Simulation summary

r2SCAN+rVV10 with HSE06 band edges gives YCuO2 (10-10) deposited on triclinic HfZrO4 (001) [baddeleyite (001)] a ΔEv (film relative to the substrate) of 1.22 eV and a ΔEc (film relative to the substrate) of -0.22 eV.

r2SCAN meta-GGA predicts that AlSb (001) covered by YNi3 has an energy per unit interface area of 0.19 J m⁻².